Formula  Symmetry  Method  Remark  Seebeck coefficient α at 600 K without doping [uV/K]  Seebeck coefficient α at 900 K without doping [uV/K]
ordered In$_2$Se$_{0.5}$S$_{2.5}$  Pmmn  r2SCAN with spin–orbit coupling  The undoped crystal's own electrons and holes change the coefficient by 10 μV/K or more up to 10¹⁹ per cm³ at 900 K, and the second set's often at heavier doping and lower temperature too. Those values hang on the gap, and on giving electrons and holes the same relaxation time. r2SCAN usually makes a gap too narrow. HSE06 gives these bands a gap of 1.27 eV  -537  -374